DFT results

SOGGA11 run on Mg4BiSbP2O12 (space group Amm2, no. 38) finished: formation energy per atom = -2.0 eV per atom
PBEsol run on Sc5Al3N8 (space group R-3m) finished: formation energy per atom = -1.7 eV per atom
r2SCAN run on SrAu3Sn3 (space group Pmmn, no. 59) finished: formation energy per atom = -0.4 eV per atom
SG4 run on BaMgPtGe2 (space group I-4m2, no. 119) (remark: doubtful: it includes the strain energy of another functional's geometry) finished: formation energy per atom = -0.6 eV per atom
PBEsol run on Ni5In (space group Cmmm, no. 65) finished: formation energy per atom = 0.0 eV per atom
PBEsol run on SrZn2Sn2 (space group P21/m) finished: formation energy per atom = -0.4 eV per atom
r2SCAN+rVV10 run on Zr3Al2O (space group P4_132, no. 213) finished: formation energy per atom = -1.4 eV per atom
HSE06 run on AgInBi (space group F-43m, no. 216) (remark: doubtful: it includes the strain energy of another functional's geometry) finished: formation energy per atom = 0.0 eV per atom
r2SCAN run on ZrNb3C2N2 (space group P4/mmm, no. 123) finished: formation energy per atom = -1.1 eV per atom
HSE06+D3(BJ) run on ZrTeS2 (space group Pm) (remark: doubtful: it includes the strain energy of another functional's geometry) finished: formation energy per atom = -1.2 eV per atom
HSE06 run on Ti3FeRh2 (space group P4/mmm, no. 123) (remark: doubtful: it includes the strain energy of another functional's geometry) finished: formation energy per atom = -0.6 eV per atom
PET-MAD-S 1.6 (machine-learned potential) run on Ag2HgGeSeTe3 (space group Cm, no. 8) finished: formation energy per atom = -0.2 eV per atom
SCAN+rVV10 run on RaBr4 (space group P-1) (remark: doubtful: it includes the strain energy of another functional's geometry) finished: formation energy per atom = -1.7 eV per atom
r2SCAN+D3(BJ) run on Ti3Se3S2Te (space group Cm, no. 8) finished: formation energy per atom = -1.3 eV per atom
HSE06 run on Ni2AgSn (space group Ama2, no. 40) (remark: doubtful: it includes the strain energy of another functional's geometry) finished: formation energy per atom = 0.0 eV per atom
r2SCAN+D3(BJ) run on NiPdF10 (space group P-1) (remark: doubtful: it includes the strain energy of another functional's geometry) finished: formation energy per atom = -1.1 eV per atom
PET-MAD-S 1.6 (machine-learned potential) run on ZrV5Ir2 (space group P-4m2, no. 115) finished: formation energy per atom = -0.4 eV per atom
rev-vdW-DF2 run on ordered Si0.5Ge0.5SSe (space group P2_1, no. 4) finished: formation energy per atom = -0.4 eV per atom
HSE06 run on ReSeTe (space group F-43m, no. 216) (remark: doubtful: it includes the strain energy of another functional's geometry) finished: formation energy per atom = -0.3 eV per atom
HSE06 run on Nb2PdPtGe2 (space group Pmc2_1, no. 26) finished: formation energy per atom = -0.7 eV per atom
TPSS run on CsKScInO4 (space group P-1, no. 2) (remark: doubtful: it includes the strain energy of another functional's geometry) finished: formation energy per atom = -2.1 eV per atom
rVV10 run on InGeTe3 (space group P-31m, no. 162) finished: formation energy per atom = -0.2 eV per atom
rSCAN run on Cd4AsSe2I (space group I-4, no. 82) (remark: doubtful: it includes the strain energy of another functional's geometry) finished: formation energy per atom = -0.6 eV per atom
PBEsol run on Fe3Co (space group P4/nmm, no. 129) finished: formation energy per atom = 0.0 eV per atom